First-principles data

1. In2 P2 S5 Se3 (P2_1), start: r²SCAN: G0W0 from r2SCAN least direct gap by G0W0 from r2SCAN 3.56 eV, excess of the least direct gap over the band gap by G0W0 from r2SCAN 0.17 eV
2. K1 Nd1 Te2 (R-3m), start: r²SCAN: G0W0 from r2SCAN (remark: 4f levels left out) least direct gap by G0W0 from r2SCAN 3.41 eV, excess of the least direct gap over the band gap by G0W0 from r2SCAN 0.75 eV
3. Al2 O8 P1 V1 (C2): G0W0 from r2SCAN least direct gap by G0W0 from r2SCAN 7.33 eV, excess of the least direct gap over the band gap by G0W0 from r2SCAN 0.09 eV
4. Sc2TeSe2 (Fddd), start: r²SCAN: G0W0 from r2SCAN least direct gap by G0W0 from r2SCAN 1.23 eV, excess of the least direct gap over the band gap by G0W0 from r2SCAN 0.00 eV
5. Cu3 Hf5 In3 Pt2 Sn2 (C2), start: r²SCAN: G0W0 from r2SCAN least direct gap by G0W0 from r2SCAN 0.52 eV, excess of the least direct gap over the band gap by G0W0 from r2SCAN 0.25 eV
6. α-PbO2-type GeO2 (Pbcn), start: r²SCAN: G0W0 from r2SCAN least direct gap by G0W0 from r2SCAN 4.84 eV, excess of the least direct gap over the band gap by G0W0 from r2SCAN 0.00 eV; vs observed: GeO2 (rutile, P42/mnm): band gap 4.68 eV
7. As2 O8 Zn3 (R3), start: r²SCAN: G0W0 from r2SCAN least direct gap by G0W0 from r2SCAN 5.42 eV, excess of the least direct gap over the band gap by G0W0 from r2SCAN 0.00 eV
8. N2 O1 Sm1 Ta1 (P2_12_12_1): G0W0 from r2SCAN (remark: 4f levels left out) least direct gap by G0W0 from r2SCAN 2.45 eV, excess of the least direct gap over the band gap by G0W0 from r2SCAN 0.06 eV